Calculated properties

Calculations on the aqueous Si(SiH3)F2-H + NH2O⁻ reaction (Si-H cleavage, Si cluster model) (associative pathway, 3 additional explicit waters, etchant concentration 1 mol/L) with DLPNO-CCSD(T)/CBS//B3LYP-D4 plus ωB97M-V/SMD solvation (remark: this method missed its lab check) yield a G_rel of the reactant complex (RC) at 25 °C, with the infinitely separated reactants set to zero of 29.4 kJ/mol, a Gibbs free energy of the first intermediate (adduct) relative to the separated reactants at 25 °C of -59.0 kJ/mol, a ΔG‡ of TS2 (Si–O bond making with H transfer, 25 °C) measured from the separated reactants of -1.5 kJ/mol, a ΔG of the second intermediate vs. separated reactants (adduct, 25 °C) of -23.1 kJ/mol, a Gibbs energy of the third transition state relative to the separated reactants, Si-H breaks and H transfer, 25 °C of 4.5 kJ/mol and a free energy of the product complex with respect to the isolated reactants at 25 °C of -139.9 kJ/mol.